Simulation summary

Calculations on cation-ordered orthorhombic N2TiZn with the Bethe-Salpeter equation for an X-ray absorption spectrum (on r2SCAN's bands) (remark: at one of N's 2 sites) yield a σ_abs at the first N K-edge XAS peak (BSE) of 2.29 Mb.